Computed values

We ran DFT-HSE06 on a ruthenium dopant on a zinc site in zincite (ZnO) (charge 0, spin 2, about Cs symmetry, nucleus: Ru with 4 O at 2.08 to 2.21 Å, part of the defect and with the most spin) (remark: not checked against measurements) and found that its quadrupole coupling eQVzz/h of ¹⁰¹Ru is -187 MHz and its field-gradient asymmetry η is 0.39.
We ran DD-PBE0 on HSE06 geometries on ruthenium at an interstitial site in 4H-SiC (space group P6$_{3}$mc, No. 186) (4H polytype, charge -1, spin 1/2, about C1 symmetry, nucleus: Ru with 4 C at 2.00 to 2.17 Å and 6 Si at 2.16 to 2.48 Å, part of the defect and with the most spin) (remark: not checked against measurements) and found that its quadrupole coupling eQVzz/h of ¹⁰¹Ru is 101 MHz.